First-principles data

Task: estimate the rev-vdW-DF2 result for CHC adsorbed on O-precovered Mo(110) with 10.7 O atoms per nm² (surface cell area 1.12 nm²) (remark: this method missed its lab check on clean surfaces; the layer has a lower arrangement that the search missed).
Answer: ΔEf [CH4(g)/H2(g) reference] 2.16 eV and change in E_ads with respect to the pristine surface (positive = less strongly bound) 1.11 eV

Q: What does optB88-vdW//rev-vdW-DF2 give for Co(PF3) adsorbed on Si-terminated CoSi2(111) (remark: the same calculation in rev-vdW-DF2 missed its lab check)?
A: The ΔEf [Co(s), HF(g), PH3(g), H2(g) reference] is -3.51 eV.